Task: estimate the r2SCAN result for the (010) surface of TcP3 in Pnma (4.6 Å film) (remark: doubtful: the gap is so narrow that the bands may be crossed or inverted).
Answer: theoretical bandgap 0.05 eV

Q: What does HSE06 give for the (0 0 1) facet of iron dititanate (FeTi2O5) in Cmcm (20.0 Å thick layer)?
A: The theoretical bandgap is 1.97 eV.